Computed values

crystal; system; method; remark; change in the cell's dipole moment on adsorption (positive if its positive end points outward) [e Å]; zero-point correction to the adsorption energy [eV]; harmonic entropy of adsorption (250 °C, 1 bar) [J/(mol K)]
methylated amorphous SiO2 (a model of SiOCH), with 2.8 Si-CH3 and 1.4 OH per nm², carrying the product of O-H* + Ru(C6H6)(chd) → O-Ru(C6H6)(chd·H)*; H2 adsorbed, 1.45 nm² cell; r2SCAN+rVV10; "one patch of a glass that a learned potential made; the slab may have a lower form"; -0.01; 0.05; -74
β-phase Si3N4(0001) covered by 6.0 OH and 6.0 NH per nm²; MoOF4 adsorbed, 1.50 nm² cell; r2SCAN+rVV10; "includes a surface proton's move; the slab has a lower form"; -0.20; 0.02; -175
a-Al2O3 (7.2 OH/nm²); "H2 adsorbed on a full inhibitor layer of methanethiol (bound by MeSH + OH* → CH3S* + H2O; 4.5 per nm²), 1.11 nm² cell"; r2SCAN+rVV10; "one patch of a glass that a learned potential made; the slab has a lower form"; 0.00; 0.06; -74